Relaxed structures from a DFT study of MgCp2 adsorbed on 4H-SiC(0001), with one OH on each top Si atom

They can include metastable forms and reference structures, such as a clean host or a free molecule. Learned potentials proposed many of the starting structures, and made any amorphous part.

A slab (C58H34MgO12Si48), relaxed in r2SCAN+rVV10 with the first 36 atoms held:
153
Lattice="10.6518 0 0 -5.3259 9.2248 0 0 0 32" pbc="T T F"
H 0 0 5
H 5.326 0 5
H 2.663 1.538 5
H 7.989 1.538 5
H 0 3.075 5
H 5.326 3.075 5
H -2.663 4.613 5
H 2.663 4.613 5
H 0 6.15 5
H 5.326 6.15 5
H -2.663 7.688 5
H 2.663 7.688 5
C 0 0 6.098
C 5.326 0 6.098
C 2.663 1.537 6.098
C 7.989 1.537 6.098
C 0 3.075 6.098
C 5.326 3.075 6.098
C -2.663 4.612 6.098
C 2.663 4.612 6.098
C 0 6.15 6.098
C 5.326 6.15 6.098
C -2.663 7.687 6.098
C 2.663 7.687 6.098
Si 3.551 0 6.729
Si 8.877 0 6.729
Si 0.888 1.537 6.729
Si 6.213 1.537 6.729
Si -1.775 3.075 6.729
Si 3.551 3.075 6.729
Si 0.888 4.612 6.729
Si 6.213 4.612 6.729
Si -1.775 6.15 6.729
Si 3.551 6.15 6.729
Si -4.438 7.687 6.729
Si 0.888 7.687 6.729
C 3.55 0 8.617
C 8.876 0.001 8.618
C 0.887 1.537 8.617
C 6.213 1.536 8.617
C -1.776 3.076 8.617
C 3.55 3.076 8.617
C 0.886 4.613 8.617
C 6.213 4.613 8.616
C -1.776 6.151 8.618
C 3.551 6.15 8.616
C -4.438 7.688 8.618
C 0.888 7.686 8.617
Si 0 -0.001 9.248
Si 2.662 1.538 9.246
Si 7.988 1.539 9.247
Si 0 3.075 9.247
Si 5.326 3.075 9.243
Si -2.664 4.613 9.245
Si 2.662 4.614 9.245
Si -0.001 6.15 9.248
Si 5.326 6.15 9.246
Si -2.663 7.688 9.249
Si 2.664 7.687 9.246
Si -0.001 9.222 9.245
C 2.663 1.54 11.129
C 7.988 1.541 11.13
C 0 3.074 11.13
C 5.327 3.075 11.123
C -2.664 4.615 11.128
C 2.66 4.618 11.126
C -0.004 6.15 11.133
C 5.327 6.15 11.13
C -2.663 7.689 11.138
C 2.663 7.687 11.129
C -0.002 9.219 11.127
C 5.325 9.222 11.133
Si 1.774 0.006 11.767
Si 7.099 0 11.758
Si -0.887 1.536 11.766
Si 4.443 1.536 11.755
Si 1.778 3.081 11.766
Si 7.1 3.081 11.763
Si -0.89 4.609 11.764
Si 4.435 4.611 11.758
Si 7.1 6.15 11.767
Si 1.77 6.153 11.767
Si -0.889 7.685 11.774
Si 4.437 7.683 11.77
C 7.097 0.003 13.639
C 4.45 1.533 13.634
C 4.433 4.607 13.638
C 1.775 0.012 13.663
C 9.766 1.53 13.656
C 1.78 3.085 13.654
C 7.1 3.086 13.663
C -0.892 4.605 13.654
C -3.551 6.152 13.664
C 1.764 6.16 13.661
C -0.894 7.684 13.686
C 4.436 7.677 13.668
Si 7.993 1.536 14.247
Si 5.337 0.006 14.277
Si 2.682 1.553 14.252
Si 0.009 3.064 14.277
Si 5.322 3.073 14.253
Si -2.661 4.615 14.269
Si 2.661 4.621 14.275
Si -0.01 6.139 14.267
Si 5.315 6.136 14.273
Si -2.676 7.699 14.257
Si 2.66 7.7 14.268
Si 5.327 9.218 14.273
O 2.952 1.576 15.858
O 8.108 1.558 15.878
O 0.182 3.124 15.886
O 5.394 3.091 15.907
O -2.653 4.747 15.942
O 2.63 4.662 15.921
O 5.249 6.131 15.92
O -2.612 7.664 15.929
O 2.717 7.725 15.918
O -5.162 9.168 15.906
O 0.214 9.208 15.913
O -0.092 6.112 15.961
H 4.58 2.749 16.316
H 5.518 5.293 16.324
H 0.419 5.355 16.312
H 3.061 5.445 16.295
H 1.929 8.13 16.316
H 7.282 1.617 16.376
H -3.279 8.177 16.436
H 4.725 8.856 16.406
H 4.778 0.013 16.526
H 2.299 1.37 16.549
H 7.896 3.97 16.543
H -0.489 2.926 16.574
Mg -1.832 6.265 17.245
H 9.705 1.616 18.146
H 4.575 1.093 18.406
H 1.934 1.601 18.36
H 7.122 2.353 18.401
C -1.304 2.608 18.391
C 3.784 0.361 18.517
C 2.397 0.627 18.485
C 7.988 2.997 18.501
C -0.509 3.71 18.706
H 0.572 3.729 18.745
C -1.362 8.231 18.846
C -3.614 8.665 18.769
C 7.944 4.335 18.903
H -4.684 8.554 18.877
C -1.359 4.809 19
C -2.661 7.651 19.006
H -0.414 7.774 19.105
H 7.044 4.873 19.168
H -2.882 6.733 19.527
H -1.039 5.676 19.565
